DFT results

monoclinic C12H14N2O2Se4 (space group #14) by rVV10 -> mean electron mass 2.17 electron masses
monoclinic KRbSe5 (space group #8) by N12 -> mean electron mass 0.54 electron masses
Ga2Al5P4As3 (space group R3m) by r2SCAN meta-GGA -> mean electron mass 0.34 electron masses
tetragonal Cu2HgS4Si (space group #121), at p = 6 GPa by HSE06 hybrid DFT -> mean electron mass 0.23 electron masses
hexagonal lithium iodate (LiIO3) (space group #173), uniaxial [0001] strain of -1% by DFT-LDA -> mean electron mass 0.58 electron masses
hexagonal Mo2Se6W (space group #187), -3% biaxial strain parallel to (0001) by HSE06+D3 -> mean electron mass 0.44 electron masses
tetragonal Br4Cl2K2Se (space group #87) by TM -> mean electron mass 0.41 electron masses
triclinic AsBiCdO5 (space group #2), +1.5% biaxial strain parallel to (001) by r2SCAN meta-GGA -> mean electron mass 1.15 electron masses
SnPbCd2Br4I4 (space group P-1), +2.25% biaxial strain in the (100) plane, other dimensions held by r2SCAN+rVV10 -> mean electron mass 0.39 electron masses
orthorhombic ordered ZnPbS0.5SeTe0.5 (space group #38) by v2-sregTM -> mean electron mass 0.34 electron masses
rhombohedral GeMn2O6Zn (space group #146) by r2SCAN meta-GGA -> mean electron mass 1.38 electron masses
C2N2Te (space group Cmce), at 3 GPa by r2SCAN+D3(BJ) -> mean electron mass 0.80 electron masses
monoclinic C18H10Br2O2S2 (space group #14) by rVV10 -> mean electron mass 1.33 electron masses
monoclinic ClCoTe (space group #12) by MS-B86bl -> mean electron mass 0.77 electron masses
trigonal ordered Ga0.75Al0.25Se0.5S0.5 (space group #156), under uniaxial strain of +2.4% in the [1-100] direction, other dimensions fixed by HSE06+D3 -> mean electron mass 0.50 electron masses
trigonal Hf2S5SeSn (space group #156) by DFT-LDA -> mean electron mass 0.47 electron masses
C6H3Cl2NO2 (space group P21/m) by HSE06+D3(BJ) (remark: doubtful: the result may have an error that comes from the set-up or the analysis) -> mean electron mass 2.47 electron masses
R-niobium pentoxide by GGA-PBEsol -> mean electron mass 0.59 electron masses [expt.: Nb2O5 (α): electron mass = 4 m_e (oxygen-deficient, n-type, Seebeck effect)]
orthorhombic B6NP5 (space group #25), +1.5% biaxial strain parallel to (001) by GFN1-xTB (tight binding) -> mean electron mass 0.97 electron masses
Cs2ZnSi (space group Cmcm), -3% biaxial strain in the (001) plane, other dimensions held by DFT-LDA (remark: doubtful) -> mean electron mass 0.58 electron masses
rhombohedral ordered Mg0.5Cd0.5S0.5Te0.5 (space group #160) by GGA-PBEsol -> mean electron mass 0.13 electron masses
monoclinic C6H8N2O2 (space group #14) by r2SCAN+D3(BJ) (remark: doubtful: the cell may not be fully relaxed) -> mean electron mass 2.60 electron masses
trigonal Pb2SSe2Sn (space group #164) by mBEEF (remark: doubtful) -> mean electron mass 0.14 electron masses
orthorhombic ordered Cs0.5Na0.5BiTi2O6 (space group #38), -1% biaxial strain parallel to (001) by GGA-PBEsol -> mean electron mass 0.53 electron masses